Formula	Space group	Case	Method	Result
Pb2Sn2I7Br	-	sheet	DFT (PBEsol)	calculated lowest direct bandgap 2.527 eV
Sn₃SSe₂	Immm, #71	-	r2SCAN meta-GGA	G_VRH 30.10 GPa; Young's modulus (Voigt–Reuss–Hill average) 76.19 GPa; Poisson's ratio (Voigt–Reuss–Hill average) 0.266; longitudinal sound velocity vl (polycrystalline) 4.057 km s⁻¹; polycrystalline transverse sound velocity 2.292 km s⁻¹; θD^el 254.9 K